First-principles data

Formula  Case  Functional  Remark  Result
rutile TiO2 with 4 Sn for Ti in 8 formula units  one quasi-random cell, stress-free, space group Cm  LDA  not checked against measurements  computed band gap 1.81 eV
a-Al2O3 slab with 7.2 surface OH per nm²  Mo(C6H6)2 adsorbed, slab cell with a surface area of 1.11 nm²  transition-state theory on ωB97M-V//r2SCAN+rVV10  not checked against measurements; a structure isn't fully relaxed; one patch of a glass that a learned potential made; the slab has a lower form  Arrhenius activation energy of molecular desorption (250 °C) 0.88 eV; log10 of the rate constant of molecular desorption in s⁻¹ (150 °C) 6.0; log10 of the rate constant of molecular desorption in s⁻¹ (250 °C) 8.0; log10 of the rate constant of molecular desorption in s⁻¹ (350 °C) 9.4; log10 of the rate constant of molecular desorption in s⁻¹ (450 °C) 10.3